At the PBEsol level, SrGaAlS$_{4}$ (P4/nbm, no. 125) (remark: without LO-TO splitting) shows a highest phonon wavenumber at q = 0 (without LO–TO splitting) of 479 cm-1.
At the PBEsol level, Ta3PdPt2 (P4/mmm) (remark: without LO-TO splitting) shows a highest phonon wavenumber at q = 0 (without LO–TO splitting) of 186 cm-1.
According to MACE-MPA-0 (machine-learned potential), MgAu4As2 (P42/mnm) (remark: without LO-TO splitting) has a highest phonon wavenumber at q = 0 (without LO–TO splitting) of 263 cm-1.
At the MACE-MPA-0 (machine-learned potential) level, Rh$_{3}$Co$_{2}$ (R-3m, no. 166) (remark: without LO-TO splitting) shows a highest phonon wavenumber at q = 0 (without LO–TO splitting) of 243 cm-1.